DFT results

Y2Cu3Zn4Al in P-4m2 was studied in r2SCAN+SOC, where its density of electronic states g(E) within roughly 0.4 eV on either side of the Fermi level equals 0.512 states/eV per atom. Within MS1, the (100) surface of Y5SiSe4 in I4/m (4.5 Å film) is found to have a calculated band gap of 0.00 eV.